Simulation summary

[r²SCAN+U] Al2MoF9 (aluminum molybdenum fluoride) (P-3m1, #164): mean Bader basin volume (Al) = 3.0 Å³, mean Bader basin volume (Mo) = 12.9 Å³, mean Bader basin volume (F) = 14.6 Å³
[r²SCAN+rVV10] C16H15AgN4O3S (P-1): formation energy = -0.12 eV per atom
[r²SCAN+U] Cu3 Ga2 O18 Se6 (P2_1/c, #14): energy above hull = 0.0 meV/atom, density = 4.76 g/cm³
[r²SCAN] Cu3TaSe2S2 (Cmm2): mean Bader basin volume (Cu) = 14.6 Å³, mean Bader basin volume (Ta) = 13.6 Å³, mean Bader basin volume (Se) = 30.9 Å³, mean Bader basin volume (S) = 27.3 Å³
[r²SCAN] Sr-Sn-Bi compound Sr3Sn4Bi (I4/mcm, #140): field gradient Vzz (Sn) = 5.69 ×10²¹ V/m², field gradient's asymmetry (Sn) = 0.08, field gradient Vzz (Bi) = 7.78 ×10²¹ V/m², field gradient's asymmetry (Bi) = 0.00, quadrupole coupling size (Bi) = 79.4 MHz, highest NQR line (Bi) = 13.2 MHz
[r²SCAN+rVV10] Bi2 S1 Se2 (R3m, #160): field gradient Vzz (S) = -4.04 ×10²¹ V/m², field gradient's asymmetry (S) = 0.00, quadrupole coupling size (S) = 6.79 MHz, highest NQR line (S) = 3.39 MHz
[r²SCAN] La2MnAuC (lanthanum manganese gold carbide) (P4/mmm, #123): nearest neighbours (Mn–C) = 1.97 Å, nearest neighbours (La–C) = 2.66 Å, nearest neighbours (La–Au) = 3.31 Å
[r²SCAN + SOC] Cs2CrO4 (cesium chromium oxide) (Pnma, #62): valence spin splitting = 0.00 meV, valence spin splitting coefficient α = 0.00 eV Å, conduction spin splitting = 0.00 meV, conduction spin splitting coefficient α = 0.00 eV Å
[r²SCAN] MgIn5Sn4 (P4/mmm): unscreened plasma energy of free electrons = 8.39 eV, least unscreened plasma energy over polarisations = 8.21 eV, lowest plasmon = 12.08 eV, plasmonic quality −ε1/ε2 at 633 nm = 2.0, sunlight absorbed by an opaque piece = 12 %, daylight through a 10 nm film = 14 %
[r²SCAN + SOC] C14H12ClNO2 (P-1, #2): r2SCAN gap with the coupling = 3.33 eV
[HSE] Mo1 Se4 Te2 W2 (P-6m2, #187): calculated band gap = 1.15 eV
[r²SCAN] Ca-Pd-Sn compound Ca3Pd6Sn5 (Pmmn, #59): mean Bader charge (Ca) = 1.41 e, mean Bader charge (Pd) = -0.79 e, mean Bader charge (Sn) = 0.10 e